r²SCAN on HSE06 geometries gives a Cd substitutional in cubic diamond (carbon) (charge -1, spin 1/2, about C3v symmetry, nucleus: C with 3 C at 1.49 Å and 1 Cd at 1.94 Å, with the most spin) (remark: in a test radical the isotropic part was over 25% off the all-electron value) a carbon-13 contact hyperfine coupling of 94.7 MHz and a dipolar ¹³C hyperfine coupling constant T (A∥ = a$_{iso}$ + 2T) of 56.1 MHz.
hybrid DFT (HSE06) gives a Ca atom occupying a Si lattice site in 4H-silicon carbide (4H polytype, charge +1, spin 3/2, on the quasi-cubic site of Si, about Cs symmetry, nucleus: C with 4 Si at 1.87 to 1.90 Å, 2.79 Å from the atom with the most spin, mean of 3 alike) (remark: a state with opposed spins is lower; the ground state is unsure) a carbon-13 contact hyperfine coupling of 5.34 MHz, a dipolar ¹³C hyperfine coupling constant T (A∥ = a$_{iso}$ + 2T) of 1.97 MHz, a Voronoi spin population of the atom of 0.052 electrons, a site-projected net spin of s character (PAW sphere) of 0.003 electrons and an integrated p spin density inside the atomic PAW sphere of 0.031 electrons.
r²SCAN on HSE06 geometries gives a C atom occupying a N lattice site complexed with a Ca atom occupying an Al lattice site in w-aluminum nitride (charge +1, spin 1/2, about Cs symmetry, nucleus: C with 3 Al at 1.97 to 1.98 Å and 1 Ca at 2.31 Å, part of the defect, 3.75 Å from the atom with the most spin) (remark: this charge is never the stable one; in a test radical the isotropic part was over 25% off the all-electron value) a carbon-13 contact hyperfine coupling of -2.54 MHz and a dipolar ¹³C hyperfine coupling constant T (A∥ = a$_{iso}$ + 2T) of -34.3 MHz.
hybrid DFT (HSE06) predicts that a C atom occupying an O lattice site complexed with a C atom occupying an O lattice site in α-aluminum oxide in R-3c, rhombohedral (charge +1, spin 1/2, about C1 symmetry, nucleus: C with 1 C at 1.32 Å and 3 Al at 2.02 to 2.09 Å, part of the defect and with the most spin) has a carbon-13 contact hyperfine coupling of 15.9 MHz, a dipolar ¹³C hyperfine coupling constant T (A∥ = a$_{iso}$ + 2T) of 36.2 MHz, a Voronoi spin population of the atom of 0.338 electrons, a site-projected net spin of s character (PAW sphere) of 0.008 electrons and an integrated p spin density inside the atomic PAW sphere of 0.175 electrons.
hybrid DFT (HSE06) gives a C atom occupying a N lattice site complexed with a C atom occupying a N lattice site in hexagonal boron nitride (at the measured lattice, charge -1, spin 1/2, about C2v symmetry, nucleus: C with 3 B at 1.48 to 1.50 Å, part of the defect and with the most spin, mean of 2 alike) a carbon-13 contact hyperfine coupling of 14.3 MHz, a dipolar ¹³C hyperfine coupling constant T (A∥ = a$_{iso}$ + 2T) of 30.0 MHz, a Voronoi spin population of the atom of 0.332 electrons, a site-projected net spin of s character (PAW sphere) of 0.007 electrons and an integrated p spin density inside the atomic PAW sphere of 0.167 electrons.
hybrid DFT (HSE06) gives a C atom occupying a Si lattice site complexed with a Mg atom occupying a Si lattice site in beta-silicon nitride (charge -1, spin 1/2, about C1 symmetry, nucleus: C with 3 N at 1.31 to 1.42 Å, part of the defect, 2.65 Å from the atom with the most spin) a carbon-13 contact hyperfine coupling of 0.10 MHz, a dipolar ¹³C hyperfine coupling constant T (A∥ = a$_{iso}$ + 2T) of 0.65 MHz and a Voronoi spin population of the atom of -0.001 electrons.